PBEsol predicts that a P-on-Ge substitution (site 2 of 4) in Ge4Si3C [No. 160] (1 in 16) has a density of states within about 0.4 eV of the Fermi energy of 0.139 states/eV per atom. PBEsol gives the (110) surface of Sc2YN3 [I4/mmm] (4.6 Å film) a mean NN distance of 2.155 Å, a film thickness t from the outermost nuclear positions of 2.433 Å and a minimum interatomic distance of 2.081 Å. HSE06@PBE predicts that a (0001)-oriented surface of A-lanthanum(III) oxide (12.1 Å film) has a VBM depth below vacuum of 6.59 eV. PET-OMat-S+D3(BJ) (machine-learned potential) predicts that a neutral Cu interstitial defect in Mo2Se3Te [No. 156] (24-atom cell, from the pure elements) has an energy of formation of 1.37 eV.